| Formula | Symmetry | System | Method | Remark | Transition level above valence band (+3/+2) [eV] | Transition level below conduction band (+3/+2) [eV] |
|---|---|---|---|---|---|---|
| monoclinic HfO2 | P21/c | W_{i} center, total spin moment of 1 μB in the +3 charge state and 0 μB in the +2 charge state | HISS | this method missed its lab check | 3.84 | 2.73 |